Computed values

r²SCAN+U predicts that KCu₃Ni₃Sc(P₂O₇)₄ (P1, no. 1) has a bulk modulus of 87 GPa.

DFT (r2SCAN) gives PtIn (P2₁3, no. 198) (no spin) a formation energy of -0.53 eV per atom.

DFT (r2SCAN) gives Hf4TaGe3 (I4/mcm) an atomic volume of 18.3 Å3/atom.

r²SCAN-L gives TiRh₃Al₂ (Cmme, no. 67) a calculated band gap Eg of 0.00 eV.